amorphous SiO2 with 4.1 OH per nm², loss peak (mostly the C-C stretch of CH3 bonded to C) in the infrared difference spectrum (after less before, reacting groups only, field normal to the surface, 20 cm-1 line width) of the step (O)2Hf(NEtMe)2* + H2O → (O)2Hf(NEtMe)(OH)* + HNEtMe (earlier: Hf(NEtMe)4 binds at O-H and loses NEtMe as HNEtMe, then the grafted group loses NEtMe as HNEtMe to another O-H), 1.5 nm² cell by r²SCAN+rVV10 (remark: such values missed their lab check in r2SCAN+rVV10; one small patch, and a learned potential made the glass; the product may have lower forms) → ν̃_harm 1047 cm^-1
beta-Si$_{3}$N$_{4}$, (O$_\text{i}$ + P$_\text{Si}$) complex, charge 0, Cs symmetry, local vibrational mode: the highest of 3, mainly a stretch of P-O by r2SCAN meta-GGA → ν$_{harm}$ 1194 cm^-1, harmonic frequency ω with the defect oxygen atom labeled as ¹⁸O instead of ¹⁶O 1155 cm^-1
amorphous InGaZnO4 with 6.9 OH per nm², band of the rock of CH2 bonded to C and N (mixed with the rock of CH3 bonded to C; the lower in wavenumber of 2 such; 2 modes per cell) at the reacting site before the step O-H* + O-SiH2(NEt2)* → (O)2SiH2* + HNEt2 (earlier: SiH2(NEt2)2 binds at O-H and loses NEt2 as HNEt2), 1.2 nm² cell by rev-vdW-DF2 (remark: such values missed their lab check in r2SCAN+rVV10; one small patch, and a learned potential made the glass) → intensity-weighted band center in the harmonic approximation 771 cm^-1
otherwise H-passivated (110) surface of Si, band of the bend of SiH bonded to three Si (4 modes per cell) at the reacting site after the step H2O(g) → OH* + H* (at two bonded surface atoms (bare Si and bare Si)), slab model with a cell area of 1.3 nm² by DFT (PBEsol) (remark: the product may have lower forms) → intensity-weighted band center in the harmonic approximation 599 cm^-1
hydroxylated ($\bar{1}$11)-oriented monoclinic HfO$_{2}$ surface with 2.3 × 10¹⁴ terminal and 2.3 × 10¹⁴ bridging OH per cm², band of the bend of CH bonded to two C and Ru (the 6th highest in wavenumber of 6 such; 5 modes per cell) at the reacting site after the step O-H* + RuCp2 → O-Ru(C5H5)* + CpH, slab model with a cell area of 1.3 nm² by DFT (PBEsol) (remark: such values missed their lab check in r2SCAN+rVV10; the product may have lower forms) → intensity-weighted band center in the harmonic approximation 824 cm^-1
pristine Mo(110) slab, gain peak (mostly the symmetric stretch of H bonded to Mo and Si) in the infrared difference spectrum (after less before, reacting groups only, field normal to the surface, 20 cm-1 line width) of the step Si2H6 → SiH3* + SiH3*, slab model with a cell area of 1.1 nm² by r²SCAN+rVV10 (remark: such values missed their lab check in r2SCAN+rVV10; the product may have lower forms) → ν̃_harm 1512 cm^-1